Simulation summary

Na2Zn2TeO6 in C222_1, element: Na | DFT-r2SCAN | binding energy of the most weakly bound Na atom 4.36 eV | voltage to remove the most loosely bound sodium atom 4.36 V | volume occupied by the most loosely bound sodium atom -2.5 Å^3 | M_tot(cell with one Na atom removed) − M_tot(pristine cell) 1 μ_B | initial Na extraction voltage 4.36 V
sodium metaphosphate in I4_1/a, element: Na | DFT-r2SCAN | binding energy of the most weakly bound Na atom 6.10 eV | voltage to remove the most loosely bound sodium atom 6.10 V | volume occupied by the most loosely bound sodium atom -4.6 Å^3 | M_tot(cell with one Na atom removed) − M_tot(pristine cell) 1 μ_B | initial Na extraction voltage 6.10 V
Na2ZnGeO4 in I-4, element: Na | DFT-r2SCAN | binding energy of the most weakly bound Na atom 4.65 eV | voltage to remove the most loosely bound sodium atom 4.65 V | volume occupied by the most loosely bound sodium atom 4.6 Å^3 | M_tot(cell with one Na atom removed) − M_tot(pristine cell) 1 μ_B